With HSE06-D3(BJ)//r²SCAN+rVV10, we obtain for the reaction O-Hf(NEtMe)3* + glycol → O-Hf(NEtMe)2(OCH2CH2OH)* + HNEtMe (co-reactant's ligand exchange; following O-H* + Hf(NEtMe)4 → O-Hf(NEtMe)3* + HNEtMe; the grafted Hf is bonded to one O and one OH of the surface) on α-cristobalite SiO₂(101) with single silanols (one OH per surface Si) at 4.9 per nm² (lateral cell area of 1.63 nm²) (remark: r2SCAN+rVV10 missed its lab check on barriers) a barrier height referenced to the adsorbed state of 0.29 eV, a saddle-point energy relative to the separated reactants of -0.69 eV, a reverse barrier from the adsorbed products of 1.12 eV and an overall energy barrier including desorption (largest rise from any state to a later one) of 0.94 eV.